DFT results

substrate-free TiO2 film (tetragonal rutile, P42/mnm) with (100) orientation and 6 layers of cations, (2×2) surface cell, 3 × (O → NH) substitution per face per 54 Å² | r²SCAN+rVV10 (remark: not checked against measurements) | surface stress component parallel to the 5.90 Å lattice vector (positive = tensile) 0.32 N/m | surface stress σs perpendicular to the 5.90 Å cell vector (negative if compressive) -1.62 N/m | unsigned shear surface stress along the cell's 5.90 Å side 0.01 N/m